DFT results

Co3Pd5 in P4/mmm by r2SCAN -> d_NN(Co–Pd) 2.61 Å
BaAg2In2 in C2/c by r2SCAN -> computed bandgap energy 0.00 eV
MoC4O4F6 in P-1 by r²SCAN+U+rVV10 -> bulk modulus 15 GPa
La2CuPtO6 in P21/m by r²SCAN+U -> energy above the convex hull 0.0 meV atom⁻¹, density ρ 8.33 g/cm^3, formation energy E_f calculated with spin–orbit coupling (SOC) -2.358 eV per atom
BiAlO3 in R-3 by r²SCAN+rVV10 shifted to the HSE06 gap -> refractive index for 589 nm light polarised normal to the c axis 2.11, refractive index for 589 nm light polarised parallel to the c-axis 2.03
GaRhMoO6 in P42nm by r2SCAN -> shear modulus μ 86.5 GPa, Young's modulus 230 GPa, Poisson's ratio ν 0.33, density ρ 6.39 g/cm^3, K 229 GPa, universal anisotropy 2.5
C6H8Br2Cl4N4Pd in C2/c by r²SCAN+rVV10 -> ΔE(VB1–VB2) 0.00 eV
C32H24N2O2 in P-1 by r²SCAN+rVV10 -> principal component of the electric field gradient at the oxygen site 17.3 ×10²¹ V/m², (V_xx − V_yy)/V_zz at the O site 0.59, modulus of the oxygen nuclear quadrupole coupling e²Qq/h 10.7 MHz, highest NQR transition frequency for O 3.03 MHz, principal component of the electric field gradient at the nitrogen site -9.86 ×10²¹ V/m², (V_xx − V_yy)/V_zz at the N site 0.26